Computed values

| compound | space group | system | theory | remark | result |
|---|---|---|---|---|---|
| CsLiI2 | P4/nmm | - | MS0 | - | average electron effective mass 0.78 m₀ |
| Na3Ag3Sb2 | R-3m | - | r²SCAN | doubtful | average electron effective mass 0.19 m₀ |
| Cd<sub>3</sub>Sn<sub>3</sub>S<sub>4</sub>Se<sub>2</sub> | P3m1, #156 | on the lattice of Pb3Sn3S4Se2 | PBEsol | doubtful: the cells may differ in a second way, such as a distortion that only some of them made, so their differences needn't come from the stated change | softest optical mode frequency at q = 0 (negative if unstable) -47.02 cm⁻¹ |
| Ta2VN3 | Amm2 | - | OFR2 | - | average DOS within approximately ±0.2 eV of the Fermi level 0.083 states/eV per atom |
| Tl<sub>2</sub>H<sub>2</sub>I<sub>3</sub>Br | Fmm2, #42 | - | PET-OMat-S (machine-learned potential) | - | V/N 34.5 A^3/atom |
| HfZrS<sub>2</sub>Se<sub>2</sub> | Cm, #8 | +3% uniaxial strain along [010], other dimensions held | MN12-SX | - | calculated min. direct gap 1.710 eV |
| PdSi<sub>2</sub>P<sub>3</sub> | Imm2, #44 | - | r²SCAN | - | V/N 18.3 A^3/atom |
| La<sub>2</sub>NbAsO<sub>8</sub> | I-4m2, #119 | - | PBEsol | - | modulus of rigidity (Hill average) 34.42 GPa; polycrystalline Young's modulus (Hill) 93.89 GPa; frequency of the highest optical mode at Γ in the computed cell 871.7 cm⁻¹; excess enthalpy over a mechanical mixture of I41/amd LaNbO<sub>4</sub> and I41/amd LaAsO<sub>4</sub> 0.209 meV/atom; Poisson's ratio (Hill) 0.364; longitudinal wave speed c<sub>L</sub> in a polycrystal 5.612 km/s |